Calculations on SnPbAg6Ge6Si2P12 [Cm, No. 8] with Meep, on r2SCAN with the gap of HSE06 yield a 365 nm transmittance as a wire-grid polarizer of 58 %. With an index that was given by hand, we obtain for 3R-molybdenum(IV) sulfide (gap: HSE06, wavelength: 365, period: 100, width: 30, height: 150) (remark: with an index that was given by hand) a 365 nm transmittance as a wire-grid polarizer of 58 %, a Re(ñ) of the film at 365 nm of 4.03 and a thin-film extinction coefficient (k) at λ = 365 nm of 2.50. Calculations on ordered Ca3Al2Sb3.75As0.25 [Pm, No. 6] with Meep, on r2SCAN with the gap of HSE06 yield a 365 nm transmittance as a wire-grid polarizer of 58 %. With Meep, on r2SCAN, we obtain for W12Si23Bi4As [P4/nmm, No. 129] (gap: HSE06, wavelength: 365, period: 100, width: 30, height: 200) a 365 nm transmittance as a wire-grid polarizer of 50 %. Calculations on titanium tungsten rhenium silicide (Ti3W2ReSi12) [C222, No. 21] with Meep, on r2SCAN yield a 365 nm transmittance as a wire-grid polarizer of 58 %. Calculations on calcium lead selenide (CaPb4Se5) [I4/m, No. 87] (gap: HSE06, wavelength: 365, period: 100, width: 30, height: 150) with an index that was given by hand (remark: with an index that was given by hand) yield a 365 nm transmittance as a wire-grid polarizer of 58 %, a Re(ñ) of the film at 365 nm of 4.03 and a thin-film extinction coefficient (k) at λ = 365 nm of 2.46. Calculations on SrCaMg4BiSb3 [P3m1] with Meep, on r2SCAN with the gap of HSE06 yield a 365 nm transmittance as a wire-grid polarizer of 58 %. Calculations on ordered Ga0.5Al0.5Bi [I-42d, No. 122] (gap: HSE06, wavelength: 365, period: 100, width: 30, height: 150) with an index that was given by hand (remark: with an index that was given by hand) yield a 365 nm transmittance as a wire-grid polarizer of 58 %, a Re(ñ) of the film at 365 nm of 4.01 and a thin-film extinction coefficient (k) at λ = 365 nm of 2.47.